First-principles data

| compound | symmetry | case | theory | remark | result |
|---|---|---|---|---|---|
| (100) tetragonal VSiSb surface | P4/nmm | film thickness 3.5 Å | PBEsol | - | calculated band-gap energy 0.00 eV |
| orthorhombic Zr₃Ni₄BiAsSb₂ | I222 | - | r2SCAN | - | atomic volume 19.8 Å³/atom |
| trigonal Y₃Ir₂NiAl₃ | P31m | neutral V_Ir defect, supercell size: 27 atoms, reference: pure elements | vdW-DF-cx | doubtful: it includes the strain energy of another functional's geometry | defect formation energy 2.02 eV |
| (010) orthorhombic YWO₄ surface | Cmmm | film thickness 10.3 Å | r2SCAN | - | workfunction 3.70 eV |